Computed values

EuCr2As2 (I4/mmm) by DFT (r2SCAN) -> magnetic moment per atom 0.0 μB/atom
ThNiPt2 (Pnma) by DFT (r2SCAN) -> magnetic moment per atom 0.0 μB/atom
LuMn5Bi6 (P-3m1) by DFT (r2SCAN) -> magnetic moment per atom 1.7 μB/atom
LiAuF4 (P-42c) by DFT (r2SCAN) -> magnetic moment per atom 0.0 μB/atom